With r²SCAN, we obtain for CaMgAu2In2 (space group P-3m1) (on the lattice of SrMgAu2In2) a frequency of the lowest Γ-point optical mode (negative values denote imaginary frequencies) of 11.16 cm^-1.
With PBEsol, we obtain for Ca3PIBr2 (space group #123) (lattice fixed to that of Ca3AsIBr2) an ε_∞ (isotropic average) of 5.404 and a direction-averaged n(0) of 2.325.
Calculations on AlB4N5 (space group #119) ((001) biaxial strain, ε = -2.25%) with HSE06+BSE yield a binding energy E_bind of the lowest momentum-direct exciton of 0.387 eV and an index of refraction n at a wavelength of 589 nm accounting for electron-hole attraction of 2.142.
With LDA, we obtain for Ba2HgTe2F2 (space group P-4m2) a volume of 26 Å³ per atom.
Calculations on CaNiAlSi2 (space group #119) (lattice fixed to that of CaPdAlSi2) with LDA yield a calculated E_g of 0.0 eV.
Calculations on periclase (magnesium oxide) (uniaxially strained by -0.8% along [110]) with PBEsol yield a frequency of the lowest Γ-point optical mode (negative values denote imaginary frequencies) of 378.8 cm^-1.
With HSE06, we obtain for CoIr7 (space group #225) a formation energy per atom of -0.1 eV per atom.
Calculations on Cs2SrOsO6 (space group #225) with HSE06 yield a calculated E_g^dir of 2.395 eV.
Calculations on TaV2C2 (space group #166) with RPA@r²SCAN yield a formation energy per atom of -0.6 eV per atom.
With MACE-MPA-0 (machine-learned potential), we obtain for CoCuTi2 (space group #44) a volume of 14 Å³ per atom.
With PET-MAD-S 1.6 (machine-learned potential), we obtain for BeZn3SeTe3 (space group #38) a Voigt–Reuss–Hill shear modulus of 27.98 GPa, a VRH Young's modulus of 71.26 GPa, a Poisson's ratio ν_H in the Hill approximation of 0.273, a longitudinal wave speed c_L in a polycrystal of 4.068 km/s, a shear sound speed (polycrystalline) of 2.272 km/s and a Debye temperature derived from elastic moduli of 255.7 K.
With HSE06, we obtain for Hf2CrN (space group #71) (lattice fixed to that of Hf2TiN) (remark: without LO-TO splitting) a highest optical phonon frequency at Γ of 644 cm^-1.
Calculations on CoNiGeSi (space group #31) with PBEsol (remark: without LO-TO splitting) yield a highest optical phonon frequency at Γ of 403 cm^-1.
With SevenNet-0 (machine-learned potential), we obtain for Al6CuNi5 (space group #71) a shear sound speed (polycrystalline) of 3.051 km/s and a Debye temperature derived from elastic moduli of 419.8 K.
Calculations on LaMn2Ge2N (space group #65) (ε_biax = +2% in the (001) plane, all other strains zero) with r²SCAN yield an electronic DOS in a window of about ±0.4 eV centered on the Fermi energy of 0.505 states/eV per atom, a maximum zone-centre phonon frequency ω_max of the modelled cell of 343.3 cm^-1, a largest local spin magnetic moment μ_spin of 3.292 μB, a strain energy of 9.054 meV per atom and an average of the two in-plane principal stresses (tension taken as positive) of 4.172 GPa.
With PBEsol, we obtain for AgZr2Au3 (space group P4/mmm) a volume of 18 Å³ per atom.